Simulation summary

Within DFT (PBE), PbAgY [P$\bar{6}$2m, No. 189] is found to have an atomic volume of 25.1 Å³/atom.
Within PET-MAD-S 1.6 (machine-learned potential), BaCsI$_{3}$ [Pnma, No. 62] (remark: doubtful: a label or description may not fit the structure that was computed) is found to have an atomic volume of 50.3 Å³/atom.